DFT results

r2SCAN gives interstitial H in amorphous In2O3 (in cells of 150 atoms) (two H–In bonds (1.81 Å, 1.92 Å), first O neighbour of H at 2.57 Å, defect in the -1 charge state) (remark: a learned potential made the glass; this method's wavenumbers just missed their lab check) a maximum harmonic vibrational wavenumber of H of 1708 cm^-1 and a q_Bader(H) of -0.43 e.
r2SCAN predicts that H interstitial in amorphous In-Mg-O (In:Mg = 5:1) (q = -1, d(H–In) = 1.81, 2.11, 2.23 Å, shortest d(H–O) = 2.46 Å) (remark: a learned potential made the glass; this method's wavenumbers just missed their lab check) has a maximum harmonic vibrational wavenumber of H of 1507 cm^-1 and a q_Bader(H) of -0.44 e.
r2SCAN gives hydrogen interstitial (H_i) in a-In-Si-Zn-O with In:Si:Zn = 3:1:2 (total charge -1, r(In–H) = 1.69 Å, r(H···O) = 2.51 Å to the nearest O) (remark: a learned potential made the glass; this method's wavenumbers just missed their lab check) a maximum harmonic vibrational wavenumber of H of 1891 cm^-1 and a q_Bader(H) of -0.29 e.
r2SCAN predicts that H interstitial in amorphous In-W-O (In:W = 5:1) (two H–In bonds (1.84 Å, 1.98 Å), first O neighbour of H at 2.61 Å, defect in the -1 charge state) (remark: a learned potential made the glass; this method's wavenumbers just missed their lab check) has a maximum harmonic vibrational wavenumber of H of 1600 cm^-1 and a q_Bader(H) of -0.45 e.
r2SCAN gives an O vacancy holding one H in amorphous In-W oxide (In:W = 14:1) (charge -1, with H bonded to In at 1.79 Å, In at 2.08 Å, and 2.34 Å from the nearest O) (remark: a learned potential made the glass; this method's wavenumbers just missed their lab check) a maximum harmonic vibrational wavenumber of H of 1515 cm^-1 and a q_Bader(H) of -0.42 e.
r2SCAN predicts that interstitial H in amorphous Sn-Zn oxide (Sn:Zn = 1:1) (charge -1, with H bonded to Zn at 1.72 Å, Sn at 1.92 Å, and 2.46 Å from the nearest O) (remark: a learned potential made the glass; this method's wavenumbers just missed their lab check) has a maximum harmonic vibrational wavenumber of H of 1511 cm^-1 and a q_Bader(H) of -0.46 e.